Calculated properties

zincblende Si0.5Ge0.5 in F-43m, substitutional S on the Si site, alloy with ordered site occupancy, spin-only moment 0 μ_B at charge state +2, 1 μ_B at charge state +1 by DFT-r2SCAN (remark: this method missed its lab check) => (+2/+1) charge transition level above the VBM 0.14 eV, (+2/+1) charge transition level below the CBM 0.63 eV